First-principles data

At the r2SCAN ΔSCF on r2SCAN+rVV10 geometries level, a B atom (bonded to 3 F, and to O of the surface) of intact adsorbed BF3 on aminated m-HfO2(001) with 3.8 bridging NH2/nm² and 3.8 bridging OH/nm² (coverage = 0.95/nm2) (remark: its lab check passed, but had no case like this; the surface is metastable, as it has a lower form) shows a core-level B 1s binding energy (from the vacuum level of the adsorbate-free surface, calibrated to one measured line) of 198.51 eV.